Calculated properties

r2SCAN run on KBeTiS3 (Cmcm) finished: Be–S nearest-neighbor distance = 2.09 angstrom, Ti–S nearest-neighbor distance = 2.49 angstrom, K–S nearest-neighbor distance = 3.18 angstrom
r2SCAN run on CeCu4Hg (F-43m) finished: shortest Cu–Cu bond length = 2.53 angstrom, Cu–Hg nearest-neighbor distance = 2.99 angstrom, Ce–Cu nearest-neighbor distance = 3.00 angstrom
r2SCAN+rVV10 run on KZn2Br5 (P21/m, no. 11) finished: Zn–Br nearest-neighbor distance = 2.32 angstrom, K–Br nearest-neighbor distance = 3.49 angstrom
r2SCAN run on CaYCo (C2/m, no. 12) finished: shortest Co–Co bond length = 2.27 angstrom, Y–Co nearest-neighbor distance = 2.88 angstrom, Ca–Co nearest-neighbor distance = 2.91 angstrom
r2SCAN+rVV10 run on Ca4SnBiH (Cmcm, no. 63) finished: Ca–H nearest-neighbor distance = 2.38 angstrom, Ca–Sn nearest-neighbor distance = 3.18 angstrom, Ca–Bi nearest-neighbor distance = 3.25 angstrom
r2SCAN run on BaCa2LaRh (P4/mmm) finished: La–Rh nearest-neighbor distance = 2.72 angstrom, Ca–Rh nearest-neighbor distance = 2.95 angstrom, Ba–Ca nearest-neighbor distance = 4.02 angstrom
r2SCAN run on TmNi4Cd (F-43m, no. 216) finished: shortest Ni–Ni bond length = 2.43 angstrom, Ni–Cd nearest-neighbor distance = 2.86 angstrom, Tm–Ni nearest-neighbor distance = 2.87 angstrom
r2SCAN run on Mg2In3Sn (Fmmm, no. 69) finished: shortest In–In bond length = 3.05 angstrom, Mg–Sn nearest-neighbor distance = 3.08 angstrom, Mg–In nearest-neighbor distance = 3.10 angstrom
r2SCAN+rVV10 run on Ga3HfBr7 (Cm, no. 8) finished: Hf–Br nearest-neighbor distance = 2.57 angstrom, Ga–Br nearest-neighbor distance = 2.59 angstrom
r2SCAN run on BaRhGe3 (I4mm, no. 107) finished: Rh–Ge nearest-neighbor distance = 2.50 angstrom, Ba–Ge nearest-neighbor distance = 3.35 angstrom
r2SCAN run on La11Ni4Ag9 (Cmmm, no. 65) finished: La–Ni nearest-neighbor distance = 2.84 angstrom, Ni–Ag nearest-neighbor distance = 2.98 angstrom, La–Ag nearest-neighbor distance = 3.20 angstrom
r2SCAN run on MoCr2C (Cmcm, no. 63) finished: Cr–C nearest-neighbor distance = 2.07 angstrom, Mo–C nearest-neighbor distance = 2.29 angstrom